DFT results

formula, system, theory, remark, result
the reaction cyclo[C(CHCH3)CHCHCHCH]* + O* → cyclo[C(CHCH2)CHCHCHCH]* + OH* on Ru(0001), -, optB88-vdW//rev-vdW-DF2, not checked against measurements, ΔE of reaction with adsorbates at infinite separation 0.43 eV
reaction CH3C(CH2)O* + O* → CH3C(CH)O* + OH* on the Mo(110) surface, -, optB88-vdW//rev-vdW-DF2, not checked against measurements, ΔE of reaction with adsorbates at infinite separation 0.74 eV
amorphous SiO2 with 4.1 Si-CH3 per nm², "etch step (*O)3Si(CH3) + H2O(g) → (*O)2Si(CH3)(OH) + *OH (H2O breaking the Si-O back bond), at the Si that starts bonded to O at 1.61, O at 1.64, O at 1.66 and C at 1.84 Å, whose 1.66 Å bond breaks, 1.45 nm² cell", HSE06-D3(BJ)//r2SCAN+rVV10 with a CCSD(T) cluster correction, not checked against measurements; may include the release of crowding strain; one patch of a glass that a learned potential made; one site of one small amorphous model, reaction energy from separated reactants to product -1.01 eV